Calculated properties

CsB3O5 in Fdd2 was studied in GGA-PBE, where its formation enthalpy equals -2.39 eV/atom.